crystal, space group, case, functional, remark, result
Si4C, "Imm2, no. 44", "neutral Cu interstitial defect, 30-atom supercell", DFT-LDA, -, "near-Fermi-level density of states (DOS, window half-width ≈ 0.4 eV) 0.137 states/eV per atom"
InGeTe3, "P-31m, no. 162", -, HSE06+D3(BJ), doubtful: it includes the strain energy of another functional's geometry, ΔHf -0.2 eV atom⁻¹
Li3AlGa2O6, Cm, -, HSE, -, a-axis length 5.321 angstrom; cell length b 9.216 angstrom; unit-cell edge length c 5.466 angstrom
Cs4RbCuO2Se, "P4/mmm, no. 123", "Ba replacing Rb, site fraction 1/4", r²SCANh, -, calculated widest gap in the density of states around EF 1.241 eV; net spin magnetisation per cell 1 μB; maximum atom-resolved spin moment 0.030 μB